{"compound": "InGaZnO4 (amorphous, low density, 5.53 g/cm³)", "system": "Ga atom (bonded to 4 O; 3.88 Å from the defect) at an O vacancy holding one H (charge +1; as H on metal; the missing O was bonded to 2 In and 1 Ga; nearest metals Ga at 2.0 Å, In at 2.1 Å, In at 2.7 Å, Ga at 3.0 Å and Zn at 3.3 Å)", "method": "HSE06 on r2SCAN geometries", "remark": "such values missed their lab check; a learned potential made the glass", "⁷¹Ga quadrupolar coupling constant C_Q [MHz]": -7.0}